1. KCu4S3 [P4/mmm]: GGA-PBEsol DOS near E_F (about ±0.2 eV) 0.461 states/eV per atom
2. BaPtZnGa2 [I-4m2]: r2SCAN+rVV10 DOS near E_F (about ±0.2 eV) 0.541 states/eV per atom